Computed values

## shorted metal-ferroelectric-metal structure of Pca2_1 Hf0.5Zr0.5O2(001) with Ti-terminated TiN(111) as top and bottom electrodes, 8 cation planes thick, ordered alloy, rock-salt TiN strained to fit the film, abrupt single-domain model, polarization counted from cubic fluorite, with 1/2 O removed and 1/2 F added for each outermost cation at its top interface, polarized toward the top interface
RPBE on r2SCAN+rVV10 geometries results
remark: not checked against measurements; the reference film became distorted at an interface; includes any change in the interface's reconstruction
energy change from the stoichiometric interface (relative to O2 and F2 at 0 K, uncorrected): 0.47 eV per O replaced

## a shorted capacitor of polar (Pca21) Hf0.5Zr0.5O2 (001) between O-ended IrO2(100) electrodes, 8 cation planes thick, ordered alloy, rutile IrO2 strained to fit the film, abrupt single-domain model, polarization counted from cubic fluorite, with 1/2 O removed and 1/2 F added for each outermost cation at its top interface, polarized toward the top interface
PBEsol with a finer k-mesh on r2SCAN+rVV10 geometries results
remark: not checked against measurements; an electrode reconstructed; the film became distorted at an interface; the reference film became distorted at an interface; includes any change in the interface's reconstruction
energy change from the stoichiometric interface (relative to O2 and F2 at 0 K, uncorrected): -0.65 eV per O replaced

## a shorted capacitor of polar (Pca21) HfO2 (111) between Ru(0001) electrodes, 6 cation planes thick, hcp Ru strained to fit the film, abrupt single-domain model, polarization counted from cubic fluorite, with 1/2 O removed and 1/2 F added for each outermost cation at its top interface, polarized away from the top interface
RPBE on r2SCAN+rVV10 geometries results
remark: not checked against measurements; includes any change in the interface's reconstruction
energy change from the stoichiometric interface (relative to O2 and F2 at 0 K, uncorrected): 0.01 eV per O replaced